* BaSi2 (P4332), Zn substituting for Si, 1 in 32: r²SCAN lattice constant a 6.742 angstrom, mean distance between the dopant and its 3 nearest neighbours 2.483 angstrom, per-atom volume change ΔV/V_0 0.213 %
* Ta5Rh4Pd (P4/mmm): r²SCAN average volume per atom 16 Å^3/atom
* Ti3Cu4Si2 (P-62m), (10-10) surface, 10.5 Å film: r²SCAN surface energy γ 2.3 J/m2
* AuBi2Sb (R-3m), (10-10) surface, 7.4 Å film: GGA-PBEsol work function φ 4.2 eV